Zr3Se (space group Cmcm), +1.5% uniaxial strain along [010]
functional: GGA-PBEsol
density of states within about 0.2 eV of the Fermi level: 0.653 states/eV per atom
energy relative to the unstrained cell: 2.038 meV/atom
uniaxial stress, positive in tension: 2.085 GPa